First-principles data

formula; system; method; remark; infrared intensity per cell, sum of the two in-plane polarizations [km/mol]
amorphous SiO2 surface with 4.1 OH groups per nm²; "band of the rock of CH3 bonded to Si (the highest in wavenumber of 3 such; 2 modes per cell) at the reacting site after the step O-H* + SiMe3(NEt2) → O-SiMe2(NEt2)* + CH4, cell covering 1.5 square nanometres"; DFT-PBEsol; "not checked against measurements; one small patch, and a learned potential made the glass; the product may have lower forms; rough, from few k-points"; 160